Calculated properties

- Ga2BiScO6 (P-3, no. 147), on the lattice of YScGa2O6: HSE06 calculated direct band gap 3.809 eV
- Ga2NSb (P3m1, no. 156), at 5 GPa: TPSS atomic volume 17.5 Å3/atom